Simulation summary

* Hf4TaN4 (I4/m), (1 0 1) slab, 11.4 Å film: DFT (PBEsol) surface formation energy 2.67 J m⁻²
* Rb3AuSn4 (Pmmn), (1 0 0) slab, 17.7 Å film: r2SCAN meta-GGA surface formation energy 0.27 J m⁻²
* TiCoP (Pnma), (0 0 1) slab, 13.5 Å film: HISS (remark: doubtful: it includes the strain energy of another functional's geometry) surface formation energy 3.09 J m⁻²
* Cu3Al2 (R-3m), (10-11) slab, 4.7 Å film: PET-MAD-S 1.6 (machine-learned potential) surface formation energy 1.46 J m⁻²
* Ru2CoCu (P-6m2), (11-20) slab, 7.8 Å film: DFT-LDA (remark: doubtful: it includes the strain energy of another functional's geometry) surface formation energy 3.31 J m⁻²
* Zr2PtNi2 (P4/mbm), (1 0 0) slab, 6.9 Å film: HSE06 hybrid DFT (remark: doubtful: it includes the strain energy of another functional's geometry) surface formation energy 2.12 J m⁻²
* HfPdCuSi2 (I-4m2), (100) surface, 7.5 Å film: r2SCAN meta-GGA surface formation energy 1.95 J m⁻²
* WMoCr (P4/nmm), (1 0 0) slab, 6.1 Å film: HSE12s+SOC (remark: doubtful: it includes the strain energy of another functional's geometry) surface formation energy 3.84 J m⁻²
* YAu4Sn (P4/mmm), (1 0 1) slab, 13.5 Å film: PET-OMat-S (machine-learned potential) surface formation energy 0.90 J m⁻²
* CaWF6 (Fm-3m), (1 1 0) slab, 8.9 Å film: r2SCAN meta-GGA surface formation energy 0.45 J m⁻²
* Ta2CN (P-6m2), (11-20) surface, 7.4 Å film: r2SCAN meta-GGA surface formation energy 2.96 J m⁻²
* Sc4PtIn3 (P4/mmm), (1 1 0) slab, 11.4 Å film: r2SCAN+SOC (remark: doubtful: it includes the strain energy of another functional's geometry) surface formation energy 1.04 J m⁻²